Q: What does r2SCAN+rVV10 give for palladium disulfide in R-3m?
A: The smallest principal value of the conduction-band effective mass tensor is 0.45 m_0, the m*<sub>e</sub> along the heaviest axis is 0.55 m_0, the splitting between the lowest and next conduction bands at the conduction band minimum is 1.51 eV, the minimum energy separation to the next conduction band for states near the CBM is 1.21 eV, the abs(E<sub>c</sub>↑ − E<sub>c</sub>↓) is 0.00 eV and the smallest principal effective mass of holes is 1.03 m_0.

Task: estimate the r2SCAN+rVV10 result for Hf3TeSe5 in P31m.
Answer: smallest principal value of the conduction-band effective mass tensor 0.37 m_0, m*<sub>e</sub> along the heaviest axis 1.66 m_0, splitting between the lowest and next conduction bands at the conduction band minimum 1.29 eV, minimum energy separation to the next conduction band for states near the CBM 0.37 eV, abs(E<sub>c</sub>↑ − E<sub>c</sub>↓) 0.00 eV and smallest principal effective mass of holes 0.25 m_0

Q: What does r2SCAN+rVV10 give for LiGa<sub>2</sub>SbTe<sub>2</sub> in I-4m2?
A: The smallest principal value of the conduction-band effective mass tensor is 0.11 m_0, the m*<sub>e</sub> along the heaviest axis is 0.15 m_0, the splitting between the lowest and next conduction bands at the conduction band minimum is 1.09 eV, the minimum energy separation to the next conduction band for states near the CBM is 1.01 eV, the abs(E<sub>c</sub>↑ − E<sub>c</sub>↓) is 0.00 eV and the smallest principal effective mass of holes is 0.42 m_0.

Measurements on HgSe (zinc blende, F-43m) find an electron mass of 0.03 m_e and a hole mass of 0.78 m_e (single value).
Task: estimate the r2SCAN+rVV10 result for mercuric selenide in Pnma.
Answer: smallest principal value of the conduction-band effective mass tensor 0.17 m_0, m*<sub>e</sub> along the heaviest axis 0.93 m_0, splitting between the lowest and next conduction bands at the conduction band minimum 0.29 eV, minimum energy separation to the next conduction band for states near the CBM 0.00 eV, abs(E<sub>c</sub>↑ − E<sub>c</sub>↓) 0.00 eV and smallest principal effective mass of holes 0.33 m_0

Task: estimate the r2SCAN+rVV10 result for ordered Rb<sub>0.5</sub>Na<sub>0.5</sub>NbSe<sub>2</sub> in P-3m1.
Answer: smallest principal value of the conduction-band effective mass tensor 0.56 m_0, m*<sub>e</sub> along the heaviest axis 1.50 m_0, splitting between the lowest and next conduction bands at the conduction band minimum 0.57 eV, minimum energy separation to the next conduction band for states near the CBM 0.34 eV, abs(E<sub>c</sub>↑ − E<sub>c</sub>↓) 0.00 eV and smallest principal effective mass of holes 0.45 m_0

In the lab, SiC (phase not stated) shows an electron mass of 0.6 m_e.
Q: What does a calculation of effective masses (r2SCAN on HSE06's structure, without spin-orbit coupling) give for silicon carbide in Pnma?
A: The smallest principal value of the conduction-band effective mass tensor is 0.30 m_0, the m*<sub>e</sub> along the heaviest axis is 0.56 m_0, the electron DOS mass is 0.41 m_0, the splitting between the lowest and next conduction bands at the conduction band minimum is 0.21 eV, the minimum energy separation to the next conduction band for states near the CBM is 0.20 eV and the abs(E<sub>c</sub>↑ − E<sub>c</sub>↓) is 0.00 eV.

Q: What does r2SCAN+rVV10 give for MnAlSi in P4/mmm?
A: The smallest principal value of the conduction-band effective mass tensor is 0.93 m_0, the m*<sub>e</sub> along the heaviest axis is 1.64 m_0, the splitting between the lowest and next conduction bands at the conduction band minimum is 1.64 eV, the minimum energy separation to the next conduction band for states near the CBM is 0.88 eV, the abs(E<sub>c</sub>↑ − E<sub>c</sub>↓) is 0.00 eV and the smallest principal effective mass of holes is 1.00 m_0.

Q: What does r2SCAN+rVV10 give for Ba<sub>2</sub>Ga<sub>2</sub>GeP<sub>2</sub>N<sub>8</sub> in Pmn2<sub>1</sub>?
A: The smallest principal value of the conduction-band effective mass tensor is 0.30 m_0, the m*<sub>e</sub> along the heaviest axis is 0.73 m_0, the splitting between the lowest and next conduction bands at the conduction band minimum is 0.49 eV, the minimum energy separation to the next conduction band for states near the CBM is 0.38 eV, the abs(E<sub>c</sub>↑ − E<sub>c</sub>↓) is 0.00 eV and the smallest principal effective mass of holes is 2.08 m_0.